At the r2SCAN+U level, BeO4V2 (No. 14) shows a bulk modulus of 212 GPa.